Simulation summary

## second intermediate in the aqueous cleavage of the Si-Si bond of SiH2F-SiH3 (a cluster model of silicon) by water (helped by NH3), 3 further explicit waters, etchant at 1 mol/L, associative path; at this point: with the bond broken and a new group on the center
ωB97M-V/SMD//B3LYP-D4 results
intrinsic atomic orbital charge on the central Si: 1.42 e
intrinsic atomic orbital charge on the leaving Si: -0.19 e
Si-O Wiberg bond order (new bond): 0.83

## third intermediate of the wet etch of SiGeSn by aqueous HF2⁻, for cleavage of the Si-Sn bond of the cluster SiH2(OH)-SnH3, 3 further explicit waters, etchant at 1 mol/L, associative path; at this point: with the bond broken and a new group on the center
ωB97M-V/SMD//B3LYP-D4 results
intrinsic atomic orbital charge on the central Si: 1.45 e
intrinsic atomic orbital charge on the leaving Sn: -0.19 e

## the third transition state in the aqueous cleavage of the Si-Ge bond of Si(GeH3)(OH)F-GeH3 (a cluster model of SiGe) by water, 3 further explicit waters, in pure water, associative path; at this point: 2 H transfers
ωB97M-V/SMD//B3LYP-D4 results
intrinsic atomic orbital charge on the central Si: 1.61 e
intrinsic atomic orbital charge on the leaving Ge: -0.15 e

## fourth transition state in the aqueous cleavage of the Si-H bond of SiH(NH2)2-H (a cluster model of hydrogen-rich nitride or polysilazane) by HF2⁻, 3 further explicit waters, etchant at 1 mol/L, associative path; at this point: H transfer
ωB97M-V/SMD//B3LYP-D4 results
intrinsic atomic orbital charge on the central Si: 1.64 e
intrinsic atomic orbital charge on the leaving H: -0.58 e